compound  system  theory  remark  shortest bond from adsorbate Sc to surface Al [Å]  shortest bond from adsorbate Sc to surface Sc [Å]  shortest bond from adsorbate N to surface Sc [Å]  longest Sc-N bond length within the adsorbate [Å]  longest C-N bond length within the adsorbate [Å]  Sc-C bond length within the adsorbate [Å]
Sc(N(CH3)2)3 adsorbed on Al/Sc-terminated Al3Sc(111) precovered with 10.3 H per nm²  2.03 nm² cell  rev-vdW-DF2  the surface itself rearranges  2.90  3.40  2.26  2.26  1.48  2.74